Simulation summary

Calculations on the (100) surface of Zr2Ti2NbN5 in C2/m (8.9 Å film) with r²SCAN yield an electron work function of 3.63 eV. Calculations on the (001) surface of tetragonal WSi₂ (film thickness 11.8 Å) with PBEsol yield an electron work function of 4.54 eV. As measured, WSi2 (I4/mmm) has a work function of 4.62 eV. With PBEsol, we obtain for the (100) surface of Ga₂Ta₃ in P4/mbm, no. 127 (film thickness 6.8 Å) an electron work function of 4.40 eV. With RPBE, we obtain for the (0001) surface of hcp Ir in P63/mmc (20.0 Å film) an electron work function of 5.42 eV. In the lab, Ir (Fm-3m) shows a work function of 5.67 eV (one particular crystal face). With PBEsol, we obtain for the (001) surface of Ni3Sn2Bi2 in C2/m (10.4 Å film) an electron work function of 4.24 eV. Calculations on the (010) surface of Ta₂S₅ in Pmmn, no. 59 (film thickness 7.3 Å) with PW91 (remark: doubtful) yield an electron work function of 5.28 eV. With PBE, we obtain for the (10-10) surface of silver subfluoride (Ag₂F) in P-3m1, no. 164 (film thickness 5.1 Å) an electron work function of 5.96 eV. With PBEsol, we obtain for the (010) surface of WMo in Cmmm, no. 65 (film thickness 11.2 Å) an electron work function of 4.42 eV. With PBEsol, we obtain for the (100) surface of VCoSi in Pnma, no. 62 (film thickness 5.9 Å) an electron work function of 4.87 eV. With PBE, we obtain for the (11-20) surface of Sn₃C₂Ge in P3m1, no. 156 (film thickness 5.7 Å) an electron work function of 4.29 eV. With WC, we obtain for the (11-20) surface of TaCu in R-3m (5.6 Å film) an electron work function of 3.41 eV. With LDA, we obtain for the (11-20) surface of InAlN2 in R-3m (4.6 Å film) an electron work function of 4.78 eV. Calculations on a film, in (010) orientation, of Sn₂GeSi (thickness: approx. 8 Å, indexing: ordered cell) with r²SCAN yield an electron work function of 4.41 eV. Calculations on the (100) surface of beta-Sn (film thickness 14.8 Å) with LDA yield an electron work function of 4.42 eV. When the (100) surface of Sn (I41/amd) is measured, the work function is 4.4 eV ((100) face). With r2SCAN+rVV10, we obtain for the (010) surface of ZrMoIr₂Si₂ in Pmc2₁, no. 26 (film thickness 14.5 Å) an electron work function of 3.95 eV. Calculations on the (11-20) surface of MoN in P6₃/mmc, no. 194 (film thickness 5.7 Å) with AM05 yield an electron work function of 3.90 eV. Experiment gives MoN (phase not stated) a work function of 5.33 eV (capacitor top electrode material).